Computed values

HSE06 on r2SCAN geometries gives P-4m2 InAlP2 with 6.8×10²⁰ Si atoms/cm³ occupying 6.25% of the In positions (ordered alloy, periodically repeated neutral dopants, lattice constants fixed at the undoped r2SCAN values, no SOC) (remark: not checked against measurements) an energy of the conduction valley at 0.21 of the way from Γ to Z relative to the band edge in the undoped host of 0.135 eV, a change on doping in the energy of the conduction valley at 0.21 of the way from Γ to Z relative to the band edge of -0.042 eV, an E_c(R) − E_CBM in the undoped host of 0.323 eV and a shift on doping of the R conduction valley relative to the conduction band minimum of -0.109 eV.